## Ni_ad on free-standing ML 2H-WS₂ at 4% tensile biaxial strain
HSE06 results
stable charge state at midgap Fermi level: 0.00 e
maximum stable charge state: 1 e
lowest thermodynamically stable charge state: 0.00 e

## intralayer interstitial Ru in free-standing monolayer MoS₂ (2H phase)
dielectric-dependent range-separated hybrid r²SCAN results
stable charge state at midgap Fermi level: 0.00 e
maximum stable charge state: 1 e
lowest thermodynamically stable charge state: 0.00 e